We ran r²SCAN on a-In-Ga-O (In:Ga = 1:5) containing an O_i defect (at a site where it relaxes in charge state 0 to a peroxide ion, with O–Ga bonds of 1.97 and 2.01 Å on one O and 1.92 and 2.02 Å on the other) (remark: a learned potential made the glass; not checked against measurements, and a related check on crystals missed; one site in one model) and found that its (0/-2) level relative to the valence band maximum is 0.85 eV.